Computed values

According to optB88-vdW//rev-vdW-DF2, the reaction Rh(EtCp)(cod)* → Rh(cyclo[C(CHCH3)CHCHCHCH])(cod)* + H* on Rh(111) precovered with 7.6 O per nm² (1.57 nm² cell, cod: 1,5-cyclooctadiene) (remark: the same calculation in rev-vdW-DF2 missed its lab check on clean surfaces' barriers; includes a transfer of charge that depends on the cell, and is probably overstated; the layer has a lower arrangement that the search missed; the layer rearranges into a higher form than its reference, and a lower one may exist; the search may have missed a lower arrangement of the layer) has an activation barrier from the adsorbed reactant of 1.13 eV.
At the RPBE//rev-vdW-DF2 level, the CCHCC(O)CH2CH2CC* fragmentation step giving CH2C(O)CCHC* + CH2CC* on an Ir(100) slab shows an activation barrier from the adsorbed reactant of 1.32 eV.
At the RPBE//rev-vdW-DF2 level, *H2O → *OH + *H on Ru(0001) predosed with fluorine to 11.8 atoms nm⁻² (slab cell with a surface area of 1.02 nm²) (remark: the barrier may be too high, as the path starts above the reactants' lowest state) shows an activation barrier from the adsorbed reactant of 2.38 eV, a reverse activation barrier from the separately adsorbed products of 0.62 eV, an energy of the transition state relative to the gas-phase reactant of 1.56 eV and an energy of the transition state less that on the clean surface, both relative to the gas of 0.84 eV.
According to optB88-vdW//rev-vdW-DF2, *CH3CH2I → *CH3CHI + *H on Mo(110) predosed with chlorine to 8.9 atoms nm⁻² (slab cell with a surface area of 1.12 nm²) (remark: the same calculation in rev-vdW-DF2 missed its lab check on clean surfaces' barriers; the layer rearranges into a higher form than its reference, and a lower one may exist) has an activation barrier from the adsorbed reactant of 2.04 eV, a reverse activation barrier from the separately adsorbed products of 0.48 eV and an energy of the transition state relative to the gas-phase reactant of 1.61 eV.
At the rev-vdW-DF2 level, the reaction Ru(chd)(CO)3* → Ru(cyclo[CH2CHCHCHCHCH])(CO)3* + H* on Al-terminated RuAl(100) precovered with 1.2 chd per nm² (1.61 nm² cell, chd: 1,3-cyclohexadiene) (remark: this method missed its lab check on clean surfaces' barriers) shows an activation barrier from the adsorbed reactant of 1.24 eV.